We ran ωB97X-D3(BJ) on the gas-phase ligand exchange Rh(CH2CHCH2)(CO)2 + GeH4 → RhH(CO)2 + GeH3CH2CHCH2 and found that its R_Rh–C (reacting bond in reactant 1) is 2.17 Å, its MBO of the reacting Rh–C bond in reactant 1 is 1.51, its Hirshfeld charge of Rh in the first reactant is 0.16 e, its bond distance d(Ge–H) (reactant 2, reacting bond) is 1.53 Å, its Ge–H Mayer bond order in the second reactant (reacting bond) is 0.96 and its Hirshfeld charge at the Ge center of the second reactant is 0.24 e.